Within rev-vdW-DF2, the reaction Co(CH2CHCH2)(CO)* → Co(CO)* + CH2CHCH2* on Co/Si-terminated CoSi2(110) (remark: a much lower path may exist) is found to have a Co-C distance in the transition state (breaking bond) of 2.66 Å, a magnitude of the transition state's imaginary frequency (rigid slab) of 104 cm-1, a net Bader charge on the adsorbate in the transition state of -1.71 e and a zero-point correction to the forward barrier of -0.11 eV.